First-principles data

When a substitutional cadmium impurity at the hafnium site in monoclinic hafnium oxide (P21/c, monoclinic) (charge -1, spin 1/2, about C1 symmetry, nucleus: Hf with 7 O at 1.98 to 2.31 Å, 4.69 Å from the atom with the most spin) is calculated with HSE06 (remark: this charge is never the stable one), the Voronoi atomic spin population ρ is 0.002 electrons, the p contribution to the site's PAW-sphere spin magnetisation is 0.001 electrons and the d-orbital spin population in the atom's PAW sphere is 0.001 electrons.